Calculated properties

Calculations on the loss of one H atom from adsorbed COH to the Al/Rh-terminated RhAl(110) surface, leaving CO* and H* with harmonic transition-state theory on RPBE//rev-vdW-DF2 yield a log10(k$_{f}$/s⁻¹) at 200 °C of 5.6, a log10(k$_{f}$/s⁻¹) at 300 °C of 6.9, a log10(k$_{f}$/s⁻¹) at 400 °C of 7.9 and a common logarithm of the rate constant of the back reaction in s⁻¹ per site, at 300 °C and unit coverages of -8.7.
Calculations on the elementary step CO$_{2}$* → CO* + O* on O-covered Rh(111) with 9.9 preadsorbed O atoms per nm² (lateral cell area: 1.01 nm²) with harmonic transition-state theory on RPBE//rev-vdW-DF2 (remark: the layer rearranges into a higher form than its reference, and a lower one may exist; the search may have missed a lower arrangement of the layer; the reactant is unbound in this method, so this means little) yield a log10(k$_{f}$/s⁻¹) at 200 °C of -19.4, a log10(k$_{f}$/s⁻¹) at 300 °C of -14.1 and a log10(k$_{f}$/s⁻¹) at 400 °C of -10.5.
With harmonic transition-state theory on r2SCAN+rVV10//rev-vdW-DF2, we obtain for Al(CH$_{3}$)$_{2}$ClF* → Al(CH$_{3}$)$_{2}$F* + Cl* on the Al-terminated Al$_{3}$Ti(110) surface (remark: the same calculation in rev-vdW-DF2 missed its lab check on barriers) a log10(k$_{f}$/s⁻¹) at 200 °C of 6.8, a log10(k$_{f}$/s⁻¹) at 300 °C of 7.8, a log10(k$_{f}$/s⁻¹) at 400 °C of 8.5 and a common logarithm of the rate constant of the back reaction in s⁻¹ per site, at 300 °C and unit coverages of 8.4.
Calculations on the reaction Ti(NH3)I* → TiI* + NH3* on N/Ti-terminated TiN(100) with harmonic transition-state theory on rev-vdW-DF2 (remark: this method missed its lab check on barriers) yield a log10(k$_{f}$/s⁻¹) at 200 °C of 6.8, a log10(k$_{f}$/s⁻¹) at 300 °C of 7.8, a log10(k$_{f}$/s⁻¹) at 400 °C of 8.5 and a common logarithm of the rate constant of the back reaction in s⁻¹ per site, at 300 °C and unit coverages of 10.9.
With harmonic transition-state theory on r2SCAN+rVV10//rev-vdW-DF2, we obtain for the reaction AlH3(N(CH3)3)* → AlH2(N(CH3)3)* + H* on Al-terminated γ-TiAl(110) (remark: the same calculation in rev-vdW-DF2 missed its lab check on barriers; the slab's lower magnetic state isn't used) a log10(k$_{f}$/s⁻¹) at 200 °C of 11.2, a log10(k$_{f}$/s⁻¹) at 300 °C of 11.5, a log10(k$_{f}$/s⁻¹) at 400 °C of 11.8, a common logarithm of the rate constant of the back reaction in s⁻¹ per site, at 300 °C and unit coverages of 8.9 and a reactive sticking coefficient at 300 °C (log10) of 0.0.
With harmonic transition-state theory on rev-vdW-DF2, we obtain for the reaction CH3C(C)C(C)CHCHCC* → CH2C(C)C(C)CHCHCC* + H* on Ru(0001) (remark: this method missed its lab check on barriers) a log10(k$_{f}$/s⁻¹) at 200 °C of 5.8, a log10(k$_{f}$/s⁻¹) at 300 °C of 7.0, a log10(k$_{f}$/s⁻¹) at 400 °C of 7.9 and a common logarithm of the rate constant of the back reaction in s⁻¹ per site, at 300 °C and unit coverages of 5.4.
Calculations on the reaction CH2CC* → CHCC* + H* on Ir(211) with harmonic transition-state theory on rev-vdW-DF2 (remark: this method missed its lab check on barriers) yield a log10(k$_{f}$/s⁻¹) at 200 °C of 2.6, a log10(k$_{f}$/s⁻¹) at 300 °C of 4.5, a log10(k$_{f}$/s⁻¹) at 400 °C of 5.9 and a common logarithm of the rate constant of the back reaction in s⁻¹ per site, at 300 °C and unit coverages of 5.6.
Calculations on the dissociation of adsorbed CH$_{3}$CH(CH$_{3}$)OH into adsorbed CH$_{3}$C(CH$_{3}$)OH and H on Cu(111) with harmonic transition-state theory on optB88-vdW//rev-vdW-DF2 (remark: the same calculation in rev-vdW-DF2 missed its lab check on barriers; the saddle is mainly another motion than the bond's breaking) yield a log10(k$_{f}$/s⁻¹) at 200 °C of -0.2, a log10(k$_{f}$/s⁻¹) at 300 °C of 2.1, a log10(k$_{f}$/s⁻¹) at 400 °C of 3.7, a common logarithm of the rate constant of the back reaction in s⁻¹ per site, at 300 °C and unit coverages of 10.5 and a reactive sticking coefficient at 300 °C (log10) of -9.0.